First-principles data

optB88-vdW//r²SCAN+rVV10 gives the reaction [C4H7O]* + Ru(EtCp)2 → EtCp* + [C4H7O]Ru(EtCp)* (Ru(EtCp)2 = bis(ethylcyclopentadienyl)ruthenium) at a full inhibitor layer of butanal (bound by butanal → C4H7O* + ½ H2; 6.1 per nm²) on bare cobalt(0001) (surface cell area 1.47 nm²) (remark: not checked against measurements; a structure isn't fully relaxed; a surface atom is drawn up, over an unknown barrier; from a constrained structure, not a true saddle) an apparent activation energy relative to the separated reactants of 7.91 eV and an energy barrier with respect to the adsorbed state of 8.58 eV.
HSE06-D3(BJ)//r²SCAN+rVV10 gives the reaction N-H* + MoO2Cl2 → N-MoO2Cl* + HCl at a full inhibitor layer of butanoic acid (bound by nPrCOOH + NH2* → C4H7O2* + NH3; 4.3 per nm²), less one molecule per cell, on amorphous Si3N4 with surface densities of 4.3 NH2 and 4.3 NH per nm² (surface cell area 1.16 nm²) (remark: not checked against measurements; its edge-sharing tetrahedra may be unusually reactive; one patch of a glass that a learned potential made; the slab has a lower form) an apparent activation energy relative to the separated reactants of 0.47 eV, an energy barrier with respect to the adsorbed state of 1.35 eV, an adsorbed-product state energy with respect to the isolated reactants of 0.15 eV and an energy of the separated products relative to the separated reactants of 0.36 eV.
r²SCAN+rVV10 predicts that the reaction [CHO2]* + Ru(tmm)(CO)3 → [CHO2]Ru(tmm)(CO)2* + CO (Ru(tmm)(CO)3 = tricarbonyl(trimethylenemethane)ruthenium) at a full inhibitor layer of HCOOH (bound by HCOOH + OH* → CHO2* + H2O; 1.4 per nm²), less one molecule per cell, on methylated a-SiO2 representing SiOCH, with surface densities of 2.8 nm⁻² for Si-CH3 and 1.4 nm⁻² for OH (surface cell area 1.45 nm²) (remark: not checked against measurements; from a constrained structure, not a true saddle; one patch of a glass that a learned potential made; the slab may have a lower form) has an apparent activation energy relative to the separated reactants of 1.42 eV and an energy barrier with respect to the adsorbed state of 1.96 eV.
HSE06-D3(BJ)//r²SCAN+rVV10 predicts that the reaction O-H* + MoCp2H2 → O-MoH2(C5H5)* + CpH (MoCp2H2 = bis(cyclopentadienyl)dihydridomolybdenum) at a full inhibitor layer of acetic acid (bound by AcOH + OH* → C2H3O2* + H2O; 5.4 per nm²) on amorphous Al2O3 surface with an OH density of 7.2 nm⁻² (surface cell area 1.11 nm²) (remark: not checked against measurements; one patch of a glass that a learned potential made; the reference layer relaxed to a lower form; the slab has a lower form) has an apparent activation energy relative to the separated reactants of 3.85 eV, an energy barrier with respect to the adsorbed state of 4.50 eV, an inhibitor-induced shift in transition-state energy (inhibited minus uninhibited surface, each at its best site) of 3.20 eV, an adsorbed-product state energy with respect to the isolated reactants of 2.37 eV and an energy of the separated products relative to the separated reactants of 3.08 eV.
rev-vdW-DF2//r²SCAN+rVV10 predicts that the reaction O-H* + HfCl4 → O-HfCl3* + HCl at a full inhibitor layer of (dimethylamino)trimethylsilane (bound by SiMe3(NMe2) + H* → SiC3H9* + C2H7N; 3.0 per nm²), less one molecule per cell, on hydroxylated monoclinic ZrO2 (-111) surface with a bridging OH density of 4.5 nm⁻² (surface cell area 1.33 nm²) (remark: not checked against measurements) has an apparent activation energy relative to the separated reactants of -1.11 eV, an energy barrier with respect to the adsorbed state of 0.62 eV, an inhibitor-induced shift in transition-state energy (inhibited minus uninhibited surface, each at its best site) of 0.84 eV, an adsorbed-product state energy with respect to the isolated reactants of -1.54 eV and an energy of the separated products relative to the separated reactants of -1.27 eV.
r²SCAN+rVV10 predicts that the reaction O-[C5H13O2Si]* + HfCl4 → O-HfCl3* + [C5H13O2Si]Cl* at a full inhibitor layer of trimethoxy(propyl)silane (bound by Si(nPr)(OMe)3 + H* → SiC5H13O2* + CH4O; 2.0 per nm²), less one molecule per cell, on amorphous TiO2 with 4.1 OH per nm² (1.46 nm² cell) (remark: not checked against measurements; one patch of a glass that a learned potential made) has an apparent activation energy relative to the separated reactants of -0.36 eV and an energy barrier with respect to the adsorbed state of 1.46 eV.
optB88-vdW//r²SCAN+rVV10 gives the reaction Mo(PhEt)2 → C16H19Mo* + H* (by C-H scission, on the surface's metal atoms; Mo(PhEt)2 = bis(ethylbenzene)molybdenum) at a full inhibitor layer of bis(dimethylamino)dimethylsilane (bound by SiMe2(NMe2)2 → SiC4H12N* + C2H6N*; 1.1 per nm²) on TiN (100), bare (surface cell area 1.78 nm²) (remark: not checked against measurements; a structure isn't fully relaxed) an apparent activation energy relative to the separated reactants of 0.95 eV, an inhibitor-induced shift in transition-state energy (inhibited minus uninhibited surface, each at its best site) of 1.06 eV and an adsorbed-product state energy with respect to the isolated reactants of 0.83 eV.
rev-vdW-DF2//r²SCAN+rVV10 predicts that the reaction O-H* + HfCl4 → O-HfCl3* + HCl at a full inhibitor layer of (dimethylamino)trimethylsilane (bound by SiMe3(NMe2) + H* → SiC3H9* + C2H7N; 2.5 per nm²) on amorphous HfO2 surface with an OH density of 6.7 nm⁻² (surface cell area 1.19 nm²) (remark: not checked against measurements; one patch of a glass that a learned potential made) has an apparent activation energy relative to the separated reactants of 0.07 eV, an energy barrier with respect to the adsorbed state of 0.87 eV, an inhibitor-induced shift in transition-state energy (inhibited minus uninhibited surface, each at its best site) of 1.39 eV, an adsorbed-product state energy with respect to the isolated reactants of -0.16 eV and an energy of the separated products relative to the separated reactants of -0.06 eV.
rev-vdW-DF2//r²SCAN+rVV10 gives the reaction HfI4 → HfI3* + I* on amorphous Ta2O5 surface with an OH density of 4.7 nm⁻² (surface cell area 1.27 nm²) (remark: r2SCAN+rVV10 missed its lab check on barriers; a lower path may exist; one patch of a glass that a learned potential made; the saddle covers only part of the step; the slab has a lower form) an apparent activation energy relative to the separated reactants of -1.34 eV.
rev-vdW-DF2//r²SCAN+rVV10 predicts that the reaction Hf(NMe2)4 → C8H23HfN4* + H* (by C-H scission; Hf(NMe2)4 = tetrakis(dimethylamido)hafnium) at a full inhibitor layer of acetylacetone (enol) (bound by Hacac → C5H7O2* + ½ H2; 2.5 per nm²) on bare ruthenium(0001) (surface cell area 1.57 nm²) (remark: not checked against measurements; the inhibitors move aside, over an unknown barrier) has an apparent activation energy relative to the separated reactants of 0.33 eV, an energy barrier with respect to the adsorbed state of 1.16 eV, an inhibitor-induced shift in transition-state energy (inhibited minus uninhibited surface, each at its best site) of 3.17 eV and an adsorbed-product state energy with respect to the isolated reactants of -0.51 eV.
rev-vdW-DF2//r²SCAN+rVV10 gives the reaction InMe3 → InMe2* + Me* (InMe3 = trimethylindium) at a full inhibitor layer of (dimethylamino)trimethylsilane (bound by SiMe3(NMe2) → SiC5H14N* + ½ H2; 2.0 per nm²) on bare molybdenum(110) (surface cell area 1.54 nm²) (remark: not checked against measurements; the inhibitors move aside, over an unknown barrier; the top may be a constrained point on the way into the layer) an apparent activation energy relative to the separated reactants of 0.39 eV.
r²SCAN+rVV10 predicts that the reaction MoCl5 → MoCl4* + Cl* at a full inhibitor layer of butanethiol (bound by BuSH → C4H9S* + ½ H2; 6.1 per nm²), less one molecule per cell, on bare copper(111) (surface cell area 1.48 nm²) (remark: not checked against measurements; includes a rearrangement of the surface; the inhibitors move aside, over an unknown barrier; the top may be a constrained point on the way into the layer) has an apparent activation energy relative to the separated reactants of -1.33 eV and an inhibitor-induced shift in transition-state energy (inhibited minus uninhibited surface, each at its best site) of 2.25 eV.
r²SCAN+rVV10 predicts that the reaction Si-N + H2 → Si-H + H-N of one molecule with one Si-N bond in Si36N22C28H54 model of a-SiCN:H at 39 at% H (single representative site, d(Si–N) = 1.78 Å, attacked Si coordination: 3 N + 1 C, leaving N coordination: 3 Si, ∠Si–N–Si = 120° and 125° to the breaking bond) (remark: barely checked against measurements; the glass is a bond-switching model; other bonds change too; probably about 0.2 eV too low, to judge by coupled cluster on molecules; the highest of 3 saddles; a higher saddle may lie on the way) has a TS energy (relative to the isolated molecule and bare glass) of 2.25 eV and an activation energy relative to the molecule's lowest-energy state next to the bond of 2.33 eV.
rev-vdW-DF2//r²SCAN+rVV10 gives the reaction Mo(NMe2)4 → Mo(NMe2)3* + NMe2* (Mo(NMe2)4 = tetrakis(dimethylamido)molybdenum) at a full inhibitor layer of (dimethylamino)trimethylsilane (bound by SiMe3(NMe2) → SiC5H14N* + ½ H2; 2.0 per nm²) on bare tungsten(110) (surface cell area 1.48 nm²) (remark: not checked against measurements; the inhibitors move aside, over an unknown barrier) an apparent activation energy relative to the separated reactants of 1.95 eV, an energy barrier with respect to the adsorbed state of 2.47 eV and an inhibitor-induced shift in transition-state energy (inhibited minus uninhibited surface, each at its best site) of 6.18 eV.
optB88-vdW//r²SCAN+rVV10 gives the reaction Ru(dmpd)2 → C14H21Ru* + H* (by C-H scission; Ru(dmpd)2 = bis(2,4-dimethylpentadienyl)ruthenium) on bare C54-TiSi2(001) (1.57 nm² cell) (remark: r2SCAN+rVV10 missed its lab check on barriers; a higher saddle may lie on the way; other bonds change too; the slab has a lower form) an apparent activation energy relative to the separated reactants of -2.26 eV.
r²SCAN on r²SCAN+rVV10 geometries gives the reaction Si-H + H2 → Si-H + H2 of one molecule with one Si-H bond in a-Si:H with C_H = 10 at.% (simulation cell: H12Si108) (at one 1.49 Å bond picked as typical, with the attacked Si bonded to 1 H and 3 Si, and the leaving H to 1 Si) (remark: barely checked against measurements; a learned potential made the glass; other bonds change too; some cells of the glass have a lower form; probably about 0.2 eV too low, to judge by coupled cluster on molecules) a TS energy (relative to the isolated molecule and bare glass) of 2.61 eV.
ωB97M-V//r²SCAN+rVV10 gives the ligand transfer F* + Al(C2H5)3 → C2H5* + AlF(C2H5)2, which hands C2H5 to a top Ga atom (originally bonded to 3 F and 2 O) on fluorinated β-Ga2O3(010), with 11.6 F per nm² (1.37 nm² cell) (remark: r2SCAN+rVV10 missed its lab check on barriers; the saddle may be that of another motion; the surface is metastable, as it has a lower form) an ETS relative to the separated reactants of -2.44 eV, a reverse barrier from the adsorbed products of 0.64 eV and an overall activation barrier including product desorption (maximum energy increase from any state to a subsequent one) of 1.88 eV.
PBE0-D3(BJ) on r²SCAN+rVV10 geometries predicts that the reaction Si-O + H2 → Si-H + H-O of one molecule with one Si-O bond in porous OSG low-k dielectric (SiCOH) with Si:CH3 = 3:2 (represented by Si27C18O45H54) (for one representative 1.62 Å Si–O bond, attacked Si coordinated by 3 O and 1 C, leaving O by 2 Si, Si–O–Si angle 139°) (remark: barely checked against measurements; the glass is a bond-switching model; probably about 0.2 eV too low, to judge by coupled cluster on molecules) has a TS energy (relative to the isolated molecule and bare glass) of 2.71 eV and an activation energy relative to the molecule's lowest-energy state next to the bond of 2.82 eV.
r²SCAN+rVV10 predicts that the reaction Si-O + HF → Si-F + H-O of one molecule with one Si-O bond in borophosphosilicate glass (BPSG) with 3 B and 2 P atoms per 14 Si atoms (Si28B6P4O75 cell) (attack at Si 4-fold coordinated by O, leaving O linked to 1 B and 1 Si with a 130° bond angle, one 1.61 Å bond chosen for low product energy) (remark: barely checked against measurements; the glass is a bond-switching model; probably about 0.2 eV too low, to judge by coupled cluster on molecules) has a TS energy (relative to the isolated molecule and bare glass) of 1.09 eV and an activation energy relative to the molecule's lowest-energy state next to the bond of 1.43 eV.
r²SCAN+rVV10 gives the reaction [C6H5N]H* + HfCl4 → [C6H5N]HfCl3* + HCl at a full inhibitor layer of aniline (bound by aniline + OH* → C6H6N* + H2O; 3.6 per nm²) on wurtzite CoO(0001) with 5.7 bridging OH per nm² (a model of cobalt's native oxide) (1.40 nm² cell) (remark: not checked against measurements; from a constrained structure, not a true saddle; the products lie above the transition state) an apparent activation energy relative to the separated reactants of 1.06 eV.
ωB97M-V//r²SCAN+rVV10 gives the reaction C4H9S* + H2 → BuSH + H* at a full inhibitor layer of butanethiol (bound by BuSH + OH* → C4H9S* + H2O; 5.6 per nm²) on Cu2O(100) with 5.6×10¹⁴ cm⁻² bridging OH (copper native oxide model) (surface cell area 1.43 nm²) (remark: r2SCAN+rVV10 missed its lab check on layers' densities and losses; a higher saddle may lie on the way) an apparent activation energy relative to the separated reactants of 2.12 eV and a largest local barrier along the path, from an on-path minimum of 1.61 eV.
RPBE//r²SCAN+rVV10 predicts that the reaction Ru(tmm)(CO)3 → Ru(tmm)(CO)2* + CO* (Ru(tmm)(CO)3 = tricarbonyl(trimethylenemethane)ruthenium) on bare platinum(111) (surface cell area 1.07 nm²) (remark: r2SCAN+rVV10 missed its lab check on barriers; its electronic state is in doubt) has an apparent activation energy relative to the separated reactants of -0.78 eV.
rev-vdW-DF2 on r²SCAN+rVV10 geometries gives the reaction Si-N + NH3 → Si-NH2 + H-N of one molecule with one Si-N bond in Si46N32C26H28 model of a-SiCN:H at 21 at% H (mean value for 3 representative bonds) (remark: barely checked against measurements; the glass is a bond-switching model; this glass's gap and easiest reactions may be those of defects; probably about 0.2 eV too low, to judge by coupled cluster on molecules; many such bonds gave no path; at some sites the attacked bond doesn't fully break; at some sites the search may have missed a lower form; at some sites a higher saddle may lie on the way) a TS energy (relative to the isolated molecule and bare glass) of 2.64 eV.
rev-vdW-DF2 on r²SCAN+rVV10 geometries gives the reaction Si-N + NH3 → Si-NH2 + H-N of one molecule with one Si-N bond in amorphous Si44N62H26 (a model of SiN:H at 20 at.% H concentration) (at one 1.79 Å bond picked for a low transition state and for a low product, with the attacked Si bonded to 1 H and 3 N, and the leaving N to 1 H and 2 Si at angles of 109° and 136° to the bond) (remark: barely checked against measurements; the glass is a bond-switching model; probably about 0.2 eV too low, to judge by coupled cluster on molecules; includes a lasting rearrangement of the glass) a TS energy (relative to the isolated molecule and bare glass) of 0.32 eV.
ωB97M-V//r²SCAN+rVV10 with a CCSD(T) cluster correction gives the reaction O-H* + Ge2H6 → O-GeH2(GeH3)* + H2 on amorphous Si2N2O with 1.7 NH2, 3.4 OH and 3.4 NH per nm² (1.18 nm² cell) (remark: r2SCAN+rVV10 missed its lab check on barriers; its edge-sharing tetrahedra may be unusually reactive; one patch of a glass that a learned potential made; the slab has a lower form) an apparent activation energy relative to the separated reactants of 1.46 eV.